Computed values

formula  case  theory  remark  result
aqueous deprotonation step [VO(O2)(OH)2]⁻ → [VO2(O2)(OH)]²⁻ + H⁺  ligand, in any protonation state: peroxide  PBE0-D3(BJ)/SMD//B3LYP-D4 with 12 explicit outer waters  the same calculation in ωB97M-V/SMD missed its lab check; the method's mean absolute error on like measurements is 2.2 log units  pKa (25 °C) 6.1
the gas-phase reaction HfI4 + Si(NH2)4 → Hf(NHSi(NH2)3)I3 + HI  second reactant: a molecular model of an amino group; surface modeled: silicon nitride  ωB97X-D3(BJ)  another of the model's groups binds in the highest saddle, which may lie too low  molar activation entropy from infinitely separated reactants along the singlet reaction path at 1 bar and 298 K -166.3 J/(mol K); ZPE contribution to ΔH‡ relative to the separated reactants on the singlet surface -9.1 kJ/mol
Hf impurity at the Sigma 3 (112) symmetric tilt boundary about [1-10] in bcc Mo  area per solute atom of 0.73 nm²  GGA-PBEsol  only its sign in r2SCAN was checked against measurements  Rice-Wang change in cleavage work per impurity atom (negative when embrittling), impurity at its minimum-energy site on either cleaved surface -0.62 eV
a single Ir adatom on Ir(110)  -  transition-state theory on r2SCAN+rVV10 with PBEsol's prefactor  this method missed its lab check on barriers; the program warned about an electronic state; the slab's magnetism may be an artefact; the prefactor is assumed, and may be tenfold off  site-exchange rate per path with a top-layer atom, 25 °C 4.4e-05 s⁻¹; site-exchange rate per path with a top-layer atom, 100 °C 0.085 s⁻¹; site-exchange rate per path with a top-layer atom, 250 °C 480 s⁻¹; site-exchange rate per path with a top-layer atom, 400 °C 57000 s⁻¹